With CCSD(T) embedded in RPA+, we obtain for O vacancy diffusion in beryllia (wurtzite, doubly positive) (remark: not checked against measurements) an E_mig for a single NN jump of 2.68 Å of 2.28 eV.
With DFT (r2SCAN), we obtain for Na_i diffusion in titania (rutile, singly positive) (remark: this method missed its lab check) a migration energy E_m parallel to [0 0 1] of 0.16 eV.
With DFT (r2SCAN), we obtain for S_i diffusion in zirconium oxide in P21/c (monoclinic, doubly positive) an E_m in the (1 0 0) plane of 2.39 eV and a three-dimensional diffusion barrier (upper limit) of 3.03 eV.
With HSE06 on a learned potential's paths, we obtain for Ag vacancy diffusion in AgB4FO6 in C2 (ion charge: 1, path: the easiest) a migration barrier E_m of 0.69 eV.
With hybrid DFT (HSE06), we obtain for diffusion of O-site S via O vacancies in hafnium dioxide in Pca21 (polar orthorhombic, net charge 0) (remark: At the highest saddle the closed shell isn't the lowest electronic state) an E_mig along [1 0 0] of 2.83 eV and a highest TS energy among impurity hops of 1.87 eV.
Calculations on Ag_i diffusion in carborundum (4H, singly positive) with RPA+ on HSE06's orbitals (remark: this method missed its lab check) yield an E_m in the (0 0 1) plane of 0.53 eV.
Calculations on Ge migration by the interstitial mechanism in Sc2O3 in Ia-3 (bixbyite, charge 0) with hybrid DFT (HSE06) yield a migration barrier for 3D percolation of 1.37 eV.
With hybrid DFT (HSE06), we obtain for As_i diffusion in elemental silicon (diamond-cubic, singly positive) (remark: In r2SCAN a form with the displaced host atom further from the guest, or the host further rearranged, lies up to 0.1 eV below the lowest compact form; In this method r2SCAN's two structures are level within 0.03 eV, so they probably aren't its own minimum and saddle, and its own barrier may be higher) a migration energy E_m for 3D transport of 0.03 eV.